| Compound | Symmetry | Case | Functional | Remark | Result | experimental value |
|---|---|---|---|---|---|---|
| Pa5Se4S | R-3m | - | r²SCAN | - | atomic volume 23.6 Å³ per atom | - |
| Al2W3N6 (aluminum tungsten nitride) | Cm, No. 8 | - | HSE06 | - | calculated electronic band gap 1.06 eV | - |
| o-B6S | - | - | HSE06 | - | calculated minimum direct energy gap 3.94 eV | - |
| AgHf2Se4 (silver hafnium selenide) | C2/c, No. 15 | - | r2SCAN+rVV10 | - | atomic volume 24.1 Å³ per atom | - |
| Mn-Rh-Pd compound Mn2RhPd2 | Cmmm, No. 65 | - | r²SCAN | the magnetic order is undecided | net magnetization 0.88 μB per atom | - |
| BaNiN (barium nickel nitride) | Pnma, No. 62 | (0 1 0) slab | r²SCAN | - | γ_surf 1.01 J m⁻² | - |
| NdCrO3 | Pnma | - | r2SCAN+U | - | density 7.02 g/cm3; E_compound − E_competing phases -116 meV per atom | density = 7.088 g/cm³ (perovskite, from unit-cell volume) |
| Mn4HTe2Br3 | P21, No. 4 | - | r2SCAN+rVV10 | - | calculated electronic band gap 0.30 eV | - |